{"compound": "L11 PtCu", "space_group": "R-3m", "method": "GGA-PBEsol", "Fermi-surface average of vF [10⁵ m/s]": 7.495}